DFT results

| Compound | Space group | System | Functional | Result | measured |
|---|---|---|---|---|---|
| Nb<sub>3</sub>VSe<sub>8</sub> | P3m1 | - | DFT (PBE) | mean density of states in a window of roughly ±0.4 eV centred on E<sub>F</sub> 0.634 states/eV per atom; spin polarization P close to the Fermi level -6.70 %; maximum site-projected spin moment 1.156 Bohr magnetons | - |
| TaWMo<sub>2</sub>Si<sub>8</sub> | Cmm2 | at 1.5 GPa | DFT (PBEsol) | mean density of states in a window of roughly ±0.4 eV centred on E<sub>F</sub> 0.237 states/eV per atom | - |
| WTe<sub>2</sub> | Pa-3 | - | rVV10 | mean density of states in a window of roughly ±0.4 eV centred on E<sub>F</sub> 1.348 states/eV per atom; G<sub>VRH</sub> 43.54 GPa; E<sub>Hill</sub> 113.2 GPa; total-energy difference E − E_Pmn21 476.0 meV atom⁻¹; ν<sub>H</sub> 0.300; isotropic aggregate V<sub>P</sub> 4.030 km s⁻¹ | WTe2 (Pmn21): Young's modulus = 149.1 GPa (monolayer) |
| AuCuSn2 | P3m1 | -2.4% biaxial strain in the (0001) plane | DFT (PBEsol) | mean density of states in a window of roughly ±0.4 eV centred on E<sub>F</sub> 0.328 states/eV per atom; average in-plane normal stress (+ tensile, − compressive) -4.324 GPa | - |
| RuCo<sub>2</sub>NiSi<sub>8</sub> | C2/m | - | LDA (VWN) | mean density of states in a window of roughly ±0.4 eV centred on E<sub>F</sub> 0.378 states/eV per atom | - |
| CrTiCN | Cm | +3.6% shear strain between [001] and [010] | DFT (PBE) | mean density of states in a window of roughly ±0.4 eV centred on E<sub>F</sub> 0.357 states/eV per atom; maximum site-projected spin moment 1.691 Bohr magnetons | - |
| Al<sub>3</sub>Ti<sub>2</sub>N<sub>3</sub>O<sub>4</sub> | I-4m2 | at 8 GPa | DFT (PBE) | mean density of states in a window of roughly ±0.4 eV centred on E<sub>F</sub> 0.343 states/eV per atom | - |
| WTa<sub>5</sub>Cr<sub>2</sub>N<sub>8</sub> | C2/m | - | DFT (PBEsol) | mean density of states in a window of roughly ±0.4 eV centred on E<sub>F</sub> 0.429 states/eV per atom; spin polarization P close to the Fermi level -0.84 %; maximum site-projected spin moment 0.539 Bohr magnetons | - |